DFT results

| Crystal | Case | Functional | Remark | Result |
|---|---|---|---|---|
| α-cristobalite SiO2(101) with 4.9 single silanols per nm² | C atom (in C6H17N2OZr; bonded to 3 H and N; C-N 1.45 Å) of the adsorbed product of the step O-Zr(NEtMe)3* + H2O → O-Zr(NEtMe)2(OH)* + HNEtMe (earlier: Zr(NEtMe)4 binds at O-H and loses NEtMe as HNEtMe), coverage 0.61 per nm² | HSE06 ΔSCF on r2SCAN+rVV10 geometries | not checked against measurements; the product may have lower forms | ΔEB(C 1s) relative to C bound to 3 H and N in TEMAZr vapor 0.40 eV |
| O-precovered Ru(0001) (0.25 ML, hcp sites, 2×2) | C atom (in C2H6N; bonded to 3 H and N; C-N 1.46 Å) of the adsorbed product of the step SiMe3(NMe2) → SiMe3* + NMe2*, adsorption density 0.99 nm⁻² | r2SCAN ΔSCF on r2SCAN+rVV10 geometries | not checked against measurements; the product may have lower forms | C 1s BE shift from C attached to 3 H and one N in TMSDMA vapor, after addition of the adsorbate-free substrate's work function -0.63 eV; initial-state component of the C 1s chemical shift with respect to C with one N and 3 H neighbours in N,N-dimethyltrimethylsilylamine vapour, after addition of the pre-adsorption surface work function 2.16 eV; final-state component of the C 1s CLS vs C bonded to 3 H and N in Me3SiNMe2(g), with the adsorbate-free surface work function Φ added -2.79 eV |
| adsorbate-free Mo (110) facet | C atom (in CH3; bonded to 3 H, and to 3 Mo of the surface) of reacted AlHMe2 (split into CH3Al (on Mo), H (on Mo) and CH3 (on Mo)), adsorption density 0.89 nm⁻² | PBEsol ΔSCF on r2SCAN+rVV10 geometries | not checked against measurements; other products may be lower | core-level C 1s binding-energy shift (relative to C bonded to 3 H and Al in gaseous AlHMe2, after adding the adsorbate-free surface's work function) -0.71 eV |
| amorphous Al2O3 with 7.2 OH per nm² | C atom (bonded to 3 H and C; one of 3 alike) of intact adsorbed tBuOH, coverage 0.90 per nm² | HSE06 ΔSCF on r2SCAN+rVV10 geometries | not checked against measurements; one small patch, and a learned potential made the glass; the surface is metastable, as it has a lower form | core-level C 1s binding-energy shift (relative to C bonded to 3 H and C in gaseous tBuOH) 0.38 eV |
| Si(110) slab with every first-layer Si singly terminated by H | C atom (in C5H9O2; bonded to 2 C and O) of reacted acetylacetone (enol) (turned into C5H9O2 (with H from the slab, on Si)), adsorption density 0.80 nm⁻² | r2SCAN ΔSCF on r2SCAN+rVV10 geometries | not checked against measurements; other products may be lower | EB(C 1s) − EB(C 1s of Hacac gas, site bonded to O and 2 C with heavy atoms at 1.31, 1.38 and 1.49 Å) -1.89 eV; initial-state part of the C 1s shift (relative to C bonded to O and 2 C in gaseous Hacac, 1.31, 1.38 and 1.49 Å from its heavy neighbours) -0.52 eV; final-state (screening) part of the C 1s shift (relative to C bonded to O and 2 C in gaseous Hacac, 1.31, 1.38 and 1.49 Å from its heavy neighbours) -1.37 eV |
| amorphous HfO2 with a surface OH density of 6.7 nm⁻² | C atom (in C8H25N4Zr; bonded to 3 H and N; one of 8 alike) of reacted Zr(NMe2)4 (turned into C8H25N4Zr (with H from the slab, on Hf and O)), adsorption density 0.84 nm⁻² | PBEsol ΔSCF on r2SCAN+rVV10 geometries | not checked against measurements; one small patch, and a learned potential made the glass; other products may be lower | change in C 1s binding energy from that of C bonded to 3 H and N in tetrakis(dimethylamino)zirconium vapour -0.45 eV |